Formula & Space group & System & Method & Remark & Total-energy difference E − E(ordered Fm$\bar{3}$m) [meV/atom] \\
\hline
tetragonal CABB (Cs$_{2}$AgBiBr$_{6}$) & No. 123 & P4/mmm order with 67% unlike pairs & PBEsol+D3 & doubtful: it includes the strain energy of another functional's geometry & 38.02 \\